Crystal  Symmetry  System  Method  Remark  Result
Ta4W  R-3m  -1.5% uniaxial strain along [11-20]  MACE-MPA-0 (machine-learned potential)  -  average volume per atom 17.7 Å3/atom
In5N2PAs2  R3m  +0.8% isotropic strain within the (0001) plane  r²SCAN  -  average volume per atom 22.6 Å3/atom
LiSnBr3  P21/m  -  PBEsol  -  theoretical bandgap 2.34 eV
lutetium orthotantalate (LuTaO4)  P2/c  -  rev-vdW-DF2  -  theoretical bandgap 4.01 eV
RhLaMgGe2  I-4m2  -  r²SCAN  -  ρ 6.899 g/cm3; average nearest-neighbour interatomic distance 2.707 Å; cell length a 4.208 Å; c-axis lattice parameter 11.18 Å; ⟨d⟩ from the Rh site to its 4 NNs 2.595 Å
W2Ca3P6  I4/mmm  -  PBEsol  without LO-TO splitting  ω_max(Γ) 474 cm⁻¹
InCdAgSe3  Cm  -  PBEsol  -  formation energy -0.42 eV/atom
RhIrSrO6  P312  -  PBEsol  -  average volume per atom 13.6 Å3/atom
InAl4P5  R3m  at 1.5 GPa  HSE06  -  cell length a 3.907 Å; c-axis lattice parameter 47.95 Å; ρ 2.968 g/cm3; average nearest-neighbour interatomic distance 2.368 Å; shortest P–neighbor distance in the first coordination shell 2.341 Å; d_max from P to its first coordination shell 2.532 Å
NiV2In3Se6  P-62m  -  HSE06  -  theoretical bandgap 0.00 eV
Zr2S3Te  P3m1  +1% biaxial strain in the (0001) plane, other dimensions held  r2SCAN+rVV10  -  average nearest-neighbour interatomic distance 2.629 Å; shortest S–neighbor distance in the first coordination shell 2.546 Å; d_max from S to its first coordination shell 2.593 Å
Al2In3P3As2  Imm2  -  MACE-MPA-0 (machine-learned potential)  -  average volume per atom 25.1 Å3/atom
Ga4AsP3  Amm2  -  r²SCAN  -  average volume per atom 22.0 Å3/atom
NiAs-type scandium monotelluride  -  -  PBEsol  -  formation energy -1.23 eV/atom
Sr2C3  Pnnm  -  HSE06  -  theoretical bandgap 2.07 eV
Ba4Po3S  Pm-3m  -  PBEsol  -  formation energy -1.62 eV/atom
AuZnRhSc  Pmmm  -  r²SCAN  -  electrical resistivity at 300 K 14.3 micro-ohm cm
HfCo2Si2  I4/mmm  +1% isotropic strain within the (110) plane  HLE17  -  theoretical bandgap 0.00 eV
Al3In2ZnY3  P-62m  -  SevenNet-l3i5 (machine-learned potential)  -  minimum optical phonon frequency ω_min at the Γ point (imaginary modes negative) 65.98 cm⁻¹
InGa4P3As2  R3m  -  r2SCAN+rVV10  -  formation energy -0.43 eV/atom
HgTa5  P4/mmm  -  HSE06  -  average volume per atom 18.6 Å3/atom
Mg2Ba2SiGe  Pmc21  -  TASK  -  theoretical bandgap 0.61 eV
NbLaCa2O6  R3  +2% isotropic strain within the (0001) plane  GAM  -  mean high-frequency relative permittivity 4.467; static refractive index n(0) averaged over directions 2.114; birefringence (n_e − n_o) -0.074
MnTa2  P21/m  -  HSE06  -  theoretical bandgap 0.00 eV